Calculated properties

When Sc2InAl2N5 (No. 44) (Imm2 ordered phase, 68% dissimilar pairs) is calculated with HSE06, the calculated band gap is 2.53 eV.

We ran PBE+U on Sr6Co3NiO12 (P1) and found that its lattice constant a is 6.601 Å, its lattice constant b is 6.630 Å and its lattice constant c is 6.632 Å.